Calculated properties

polar orthorhombic (Pca21) HfO2 with Mg on 3.12% of the cation sites and W on 3.12% of the cation sites, stress-free, one quasi-random Hf30MgWO64 cell, single domain, axis 1 the long one and 3 along the polarization as counted from fluorite
functional: HSE06
remark: not checked against measurements
stiffness matrix element C44: 94 GPa
stiffness matrix element C55: 83 GPa
stiffness matrix element C66: 126 GPa

N on O's site with added H near the interface of amorphous HfO2 on amorphous In2O3, 2.3 Å into the amorphous In2O3 from interface 1
functional: HSE06
remark: one site in one model; includes a wider rearrangement of the stack; the passivant doesn't stay bonded at the defect; its depth differs with its charge; not checked against measurements
reaction energy of passivation with H₂ as the atomic reservoir, E_F at midgap of amorphous In₂O₃ (negative if exothermic): -2.46 eV